At the r2SCAN+rVV10 level, the reaction MoCp2H2 → MoH(C5H5)2* + H* (MoCp2H2 = bis(cyclopentadienyl)dihydridomolybdenum) at a full inhibitor layer of (dimethylamino)trimethylsilane (bound by SiMe3(NMe2) → SiC5H14N* + ½ H2; 2.0 per nm²) on Mo(110) (clean surface) (simulation cell cross-section 1.54 nm²) (remark: the inhibitors move aside, over an unknown barrier) shows a min of the two reacting Mo-H distances at the TS of 1.85 Å and a reacting Mo-H distance at the transition state (longer of two) of 2.42 Å.